Calculated properties

formula & space group & case & theory & remark & result & observed \\
\hline
δ-Ni5Ga3 & - & +2% uniaxial strain along [001], other dimensions held & DFT (PBEsol) & - & DOS near EF (about ±0.2 eV) 0.495 states/eV per atom; strain-induced change in total energy 3.514 meV per atom; axial stress under uniaxial loading (tensile positive) 5.220 GPa & - \\
PtGe4 & P4/nbm & - & DFT (PBEsol) & doubtful & DOS near EF (about ±0.2 eV) 0.395 states/eV per atom & - \\
Heusler Rh2CuSn & Fm-3m & +1.2% biaxial strain in the (001) plane & DFT (PBEsol) & - & DOS near EF (about ±0.2 eV) 0.387 states/eV per atom; average band velocity magnitude at EF 5.186 10⁵ m/s; strain-induced change in total energy 2.258 meV per atom; average in-plane stress (tensile positive) 2.345 GPa & - \\
TaSi3C4 & P3m1 & - & DFT-LDA & - & DOS near EF (about ±0.2 eV) 0.369 states/eV per atom & - \\
hcp Ta & P63/mmc & - & DFT (PBEsol) & - & DOS near EF (about ±0.2 eV) 1.249 states/eV per atom; average band velocity magnitude at EF 4.962 10⁵ m/s & - \\
MnP-type platinum monogermanide & Pnma & +2% uniaxial strain along [010] & LDA (VWN) & - & DOS near EF (about ±0.2 eV) 0.291 states/eV per atom & - \\
ScTaSb2Cl2 & P2/m & at 4 GPa & PBE+D3(BJ) & - & DOS near EF (about ±0.2 eV) 0.492 states/eV per atom & - \\
Cs2AuBiBr6 & P4/mmm & at 1 GPa & WC & doubtful & DOS near EF (about ±0.2 eV) 0.143 states/eV per atom & - \\
CuZr & Cm & +0.5% biaxial strain in the (001) plane & DFT (PBEsol) & - & DOS near EF (about ±0.2 eV) 0.986 states/eV per atom & - \\
Sn3Se4Te2 & P-3m1 & - & DFT (PBE) & - & DOS near EF (about ±0.2 eV) 0.271 states/eV per atom & - \\
zinc oxide & P4/nmm & - & DFT-LDA & doubtful & DOS near EF (about ±0.2 eV) 0.057 states/eV per atom & - \\
TiZrCu & I4mm & - & WC & - & DOS near EF (about ±0.2 eV) 0.603 states/eV per atom; average band velocity magnitude at EF 3.498 10⁵ m/s & - \\
MnZn3 & Cmmm & - & DFT (PBE) & not the ground state & DOS near EF (about ±0.2 eV) 0.604 states/eV per atom; average band velocity magnitude at EF 4.066 10⁵ m/s; spin polarization ratio near the Fermi energy -41.77 %; maximum local spin moment 2.654 μ_B & MnZn3 (α): ordered moment 2.5 μB (for Mn, neutron diffraction) \\
WHfS2Te2 & P-6m2 & -3% biaxial strain in the (0001) plane & LDA (VWN) & - & DOS near EF (about ±0.2 eV) 0.538 states/eV per atom & - \\
NiAs-type PtSb & P6_3/mmc & - & WC & - & DOS near EF (about ±0.2 eV) 0.479 states/eV per atom & - \\
TiMoC & R3m & - & r2SCAN meta-GGA & - & DOS near EF (about ±0.2 eV) 0.683 states/eV per atom; average band velocity magnitude at EF 2.632 10⁵ m/s & - \\